Calculated properties

Calculations on chromium diffusing interstitially in Ti [P6₃/mmc, No. 194] with optB86b-vdW on r2SCAN geometries (remark: the same calculation in r2SCAN missed its lab check; a lower path may be missing) yield an energy of the highest saddle above the substitutional guest of 1.17 eV.
With optB86b-vdW on r2SCAN geometries, we obtain for zinc diffusing interstitially in Ta [P4₂/mnm, No. 136] (remark: the same calculation in r2SCAN missed its lab check) an energy of the highest saddle above the substitutional guest of 3.66 eV.